Calculated properties

gas-phase protolysis Ir(acac)(CO)2 + HCl → IrCl(CO)2 + Hacac, Hacac: acetylacetone (enol), acac: acetylacetonate by ωB97M-V//ωB97X-D3(BJ) => quantum tunnelling correction factor at 100 °C from the Eckart model for the highest transition state 1, quantum tunnelling correction factor at 200 °C from the Eckart model for the highest transition state 1, quantum tunnelling correction factor at 300 °C from the Eckart model for the highest transition state 1, quantum tunnelling correction factor at 400 °C from the Eckart model for the highest transition state 1